Simulation summary

At the r2SCAN level, triclinic V2Ti3Cr3Li4O16 (space group P1, No. 1) shows a crystal density of 4.00 g/cm3, a ΔE vs. competing phases of 6 meV per atom and an atomisation energy per atom of 5.82 eV per atom.
According to r²SCAN+rVV10, orthorhombic NH4SnBr3 (space group Pnma, No. 62) has a crystal density of 3.80 g/cm3, a ΔE vs. competing phases of 4 meV per atom and an atomisation energy per atom of 3.12 eV per atom.
According to r2SCAN, orthorhombic Zr4N (space group Cmce, No. 64) has a crystal density of 6.44 g/cm3, a ΔE vs. competing phases of -2 meV per atom, an atomisation energy per atom of 6.33 eV per atom and a DOS at EF of 0.56 per eV per atom.
According to r2SCAN, TiWC2 (space group R-3m) has a crystal density of 10.42 g/cm3, a ΔE vs. competing phases of 109 meV per atom, an atomisation energy per atom of 7.47 eV per atom and a DOS at EF of 0.29 per eV per atom.
According to r2SCAN, triclinic NaSr2Ge3O9H (space group P-1, No. 2) has a crystal density of 4.08 g/cm3, a ΔE vs. competing phases of 10 meV per atom and an atomisation energy per atom of 4.98 eV per atom.
According to r2SCAN, Cu4TeS3 (space group Pmn21) has a crystal density of 5.26 g/cm3, a ΔE vs. competing phases of 36 meV per atom, an atomisation energy per atom of 3.54 eV per atom and a DOS at EF of 0.69 per eV per atom.
According to r²SCAN+rVV10, rhombohedral Ir3S8 (space group R-3, No. 148) has a crystal density of 7.62 g/cm3, a ΔE vs. competing phases of -27 meV per atom and an atomisation energy per atom of 4.77 eV per atom.
At the r²SCAN+U+rVV10 level, monoclinic Ta2FeS6 (space group C2/m, No. 12) shows a crystal density of 5.58 g/cm3.
At the r²SCAN+rVV10 level, trigonal Sb2S (space group P-3m1, No. 164) shows a crystal density of 5.57 g/cm3, a ΔE vs. competing phases of 66 meV per atom, an atomisation energy per atom of 3.00 eV per atom and a DOS at EF of 0.04 per eV per atom.
At the r2SCAN level, ScHfNb2C4 (space group R-3m) shows a crystal density of 8.05 g/cm3, a ΔE vs. competing phases of -1 meV per atom, an atomisation energy per atom of 7.54 eV per atom and a DOS at EF of 0.22 per eV per atom.
According to r2SCAN, Ni3Ir2 (space group R-3m) (no spin) has a crystal density of 15.23 g/cm3, an atomisation energy per atom of 5.57 eV per atom and a DOS at EF of 1.313 per eV per atom.
According to r2SCAN, trigonal FeTcSi (space group P3m1, No. 156) has a crystal density of 8.14 g/cm3, a ΔE vs. competing phases of 61 meV per atom, an atomisation energy per atom of 5.49 eV per atom and a DOS at EF of 0.59 per eV per atom.
At the r2SCAN level, rhombohedral Ir3Sr2O8 (space group R-3m, No. 166) shows a crystal density of 7.99 g/cm3, a ΔE vs. competing phases of 46 meV per atom, an atomisation energy per atom of 5.26 eV per atom and a DOS at EF of 0.38 per eV per atom.
In experiments on Ti2PbC (P63/mmc), the density is 8.55 g/cm³ (theoretical density from lattice parameters). According to r2SCAN, Ti2PbC (space group P63/mmc) (no spin) has a crystal density of 8.39 g/cm3, an atomisation energy per atom of 5.63 eV per atom and a DOS at EF of 0.513 per eV per atom.
According to r2SCAN, triclinic Be8OsMg7Si16P32 (space group P1, No. 1) has a crystal density of 2.61 g/cm3, a ΔE vs. competing phases of 95 meV per atom and an atomisation energy per atom of 4.04 eV per atom.
At the r²SCAN+U level, monoclinic CaNiS2O8 (space group C2/m, No. 12) shows a crystal density of 3.32 g/cm3 and a ΔE vs. competing phases of 15 meV per atom.
At the r2SCAN level, BiRu2O6 (space group P-31m) shows a crystal density of 7.31 g/cm3, a ΔE vs. competing phases of 28 meV per atom and an atomisation energy per atom of 4.71 eV per atom.
At the r²SCAN+rVV10 level, monoclinic CrBi24Sb7Te48 (space group Cm, No. 8) shows a crystal density of 7.04 g/cm3, a ΔE vs. competing phases of 56 meV per atom and an atomisation energy per atom of 2.75 eV per atom.
In the lab, TaLuO4 (phase not stated) shows a density of 9.75 g/cm³. According to r²SCAN+U, M'-TaLuO4 has a crystal density of 9.77 g/cm3 and a ΔE vs. competing phases of -64 meV per atom.
At the r2SCAN level, cubic Mo3W2C (space group P4_132, No. 213) (NSP calculation) shows a crystal density of 13.09 g/cm3, an atomisation energy per atom of 6.55 eV per atom and a DOS at EF of 0.676 per eV per atom.
According to r2SCAN, triclinic Nb4MgO10 (space group P1, No. 1) has a crystal density of 5.21 g/cm3, a ΔE vs. competing phases of 73 meV per atom and an atomisation energy per atom of 6.54 eV per atom.
In experiments on ZnSe (P63mc), the density is 5.26 g/cm³ (wurtzite, 300 K). In experiments on ZnSe (zincblende, F-43m), the cohesive energy is 2.7 eV per atom. According to r2SCAN, wurtzite ZnSe (space group P63mc) has a crystal density of 5.27 g/cm3, a ΔE vs. competing phases of -523 meV per atom and an atomisation energy per atom of 2.85 eV per atom.
According to r²SCAN+rVV10, monoclinic Hf3Te4 (space group C2/m, No. 12) has a crystal density of 9.45 g/cm3, a ΔE vs. competing phases of 21 meV per atom, an atomisation energy per atom of 5.16 eV per atom and a DOS at EF of 0.41 per eV per atom.
At the r2SCAN level, cubic Ga15Cu32NiSc16 (space group Im-3m, No. 229) (NSP calculation) shows a crystal density of 6.97 g/cm3, an atomisation energy per atom of 4.07 eV per atom and a DOS at EF of 0.356 per eV per atom.